Calculated properties

With r2SCAN meta-GGA, we obtain for a neutral Lu vacancy in Lu2ZrO5 (P1) a change in total supercell magnetisation on introducing a vacancy of 1 μB.